- clean Mo(110) vs. amorphous HfO2 with 6.7 OH/nm², initial uptake of MoO2Cl2 with no inhibitor, precursor partial pressure 10 Pa: transition-state theory on optB88-vdW//r²SCAN+rVV10 (no better than guessing on published processes) (remark: r2SCAN+rVV10 missed its lab check on sticking probabilities; first steps on ideal surfaces, not a film's selectivity; one patch of a glass that a learned potential made; this approach missed its lab check on selectivity; uptake on Mo(110) may be too high) log10 of the uptake rate on Mo(110) over that on HfO2 (250 °C) 0.0, log10 of the uptake rate on Mo(110) over that on HfO2 (400 °C) 0.0, log10 of the uptake rate on Mo(110) over that on HfO2 (550 °C) 0.1
- Sc5Ge3 (scandium germanide) (P6_3/mcm), geometry optimized at the r²SCAN level: HSE06 + Boltzmann transport with a constant relaxation time (remark: the same calculation in r2SCAN missed its lab check on Hall coefficients for a constant mean free path) ordinary weak-field Hall coefficient at 295 K (negative if electron-like) (field along a) -0.194 ×10⁻¹⁰ m³/C, ordinary weak-field Hall coefficient at 295 K (negative if electron-like) (field along c) 2.08 ×10⁻¹⁰ m³/C, ordinary weak-field Hall coefficient at 295 K (negative if electron-like) (averaged over directions) 0.563 ×10⁻¹⁰ m³/C
- amorphous InGaZnO4 (cooled at 270 K/ps), Zn atom (bonded to 5 O; 3.87 Å from the defect) at interstitial H (charge -1; as a hydroxyl; nearest metals Zn at 2.2 Å, Zn at 2.3 Å, In at 2.5 Å, In at 2.6 Å and In at 2.7 Å): r²SCAN (remark: such values missed their lab check; a learned potential made the glass; metals trap two of the electrons, and in HSE06 such forms are almost never as stable as charge +1; includes a lasting rearrangement of the glass) quadrupole coupling C_Q of ⁶⁷Zn 20.4 MHz, field-gradient asymmetry η 0.23
- C2 on MnP-type RhSi(011), Si-terminated, in the b < a < c axis setting: rev-vdW-DF2 (remark: this method missed its lab check) formation energy (against CH4(g) and H2(g)) 4.51 eV
- WF6 on bare θ-TaN(0001) with an Ta outermost layer, molecularly adsorbed at 1.12 per nm²: vdW-DF2 (remark: the same calculation in r2SCAN+rVV10 missed its lab check; the surface is metastable, as it has a lower form; at best metastable, as a reacted form is lower in r2SCAN+rVV10) adsorption energy (negative if bound) -2.36 eV
- the reaction CH3CH2OH* → CH3CH2O* + H* on Mo(110): RPBE//rev-vdW-DF2 activation barrier from the adsorbed reactant 0.29 eV, energy of the transition state relative to the gas-phase reactant 0.15 eV
- SiH2(NHtBu)2 adsorbed on bare NiSi(010), in the setting Pnma, whose b is the shortest axis, molecularly adsorbed at 0.44 per nm²: rev-vdW-DF2 (remark: the thin slab distorts; the surface is metastable, as it has a lower form) shortest bond from adsorbate Si to surface Ni 2.26 Å
- bare α-Al2O3(0001), reaction H2S → SH* + H* (dissociative adsorption), 1.37 nm² cell: ωB97M-V//r²SCAN+rVV10 (remark: r2SCAN+rVV10 missed its lab check on barriers) activation barrier (from the adsorbed state) 0.18 eV, transition-state energy (relative to the separated reactants) -0.75 eV, reverse barrier 0.64 eV
- formation of CpNiH and BH2CH2CHCH2 from CpNi(allyl) and BH3 by gas-phase ligand exchange: PW6B95-D3(BJ)//ωB97X-D3(BJ) (remark: not checked against measurements) transition-state enthalpy at 298 K (relative to the separated reactants, singlet path, step 1 of 2) 11.5 kJ/mol
- Ag (Fm-3m), In_Ag at the (111) intrinsic stacking fault: r²SCAN (VASP) relaxation volume (far from the fault) 4.2 Å³
- gaseous YMe(OH), name: hydroxo(methyl)yttrium: ωB97M-V//ωB97X-D3(BJ) (remark: not checked against measurements) adiabatic ionization energy 5.62 eV
- the gas-phase dissociation [InCl3]2 → InCl3 + InCl3: PBE0-D3(BJ)//ωB97X-D3(BJ) (remark: not checked against measurements) bond dissociation energy at 0 K 1.28 eV
- solid Ca(tmeda)(C2H12B2N)2 (C2H12B2N has SMILES [BH3-][N+]([BH3-])(C)C), molecular crystal, space group P21/c, Z = 4 in the primitive cell: r²SCAN-D4//rev-vdW-DF2 (remark: the same calculation in rev-vdW-DF2 missed its lab check on differences between like compounds) static sublimation energy (no vibrations) 110.4 kJ/mol, sublimation enthalpy at 298 K (estimated as the static energy minus 2RT) 105.4 kJ/mol, D4 dispersion part of the static sublimation energy 68.7 kJ/mol
- SiO2 on Si0.75Ge0.25(001) strained to Si, Si atom (bonded to 3 Si at 2.27 to 2.38 Å and 1 Ge at 2.62 Å; 1.1 Å from the defect's centre; 2.5 Å into the Si0.75Ge0.25 from the interface) at a regular Si-Si bond (charge 0; 1.4 Å into the Si0.75Ge0.25 from the interface) in a stack: PBEsol ΔSCF on HSE06 geometries (remark: atoms' shifts narrowly missed their lab check; one small model of the interface; the alloy is an ordered stand-in; atoms move off their sites; the frozen core made Si's shifts 12% too large in test molecules) core-level Si 2p binding-energy shift (relative to the same atom without the defect) -0.81 eV, initial-state part of the Si 2p shift (relative to the same atom without the defect) -0.43 eV, final-state (screening) part of the Si 2p shift (relative to the same atom without the defect) -0.38 eV
- the gas-phase dissociative ionization e⁻ + Mo(NtBu)(NH2) → Mo(NH2)⁺ + NtBu + 2 e⁻: r²SCAN-D4//ωB97X-D3(BJ) (remark: not checked against measurements) thermochemical threshold energy at 0 K 11.35 eV
- 180° polarization domain wall on (10-10) in wurtzite-structure GaN, IDB* zigzag inversion domain boundary, +2% biaxial strain perpendicular to the c axis: PBEsol (remark: not checked against measurements) wall energy 282.4 mJ/m², barrier for the whole wall to move one step 455.3 mJ/m², change in polarization across the wall 253.0 μC/cm²